DFT results

## gaseous VCpF⁻, quintet, anion of: (cyclopentadienyl)fluorovanadium
ωB97M-V//ωB97X-D3(BJ) results
remark: the singlet is spin-contaminated, so the true gap may differ much; a ground state's spin is unsure; the ion is at best metastable
spin-splitting energy E_singlet − E_quintet (no ZPE): 0.33 eV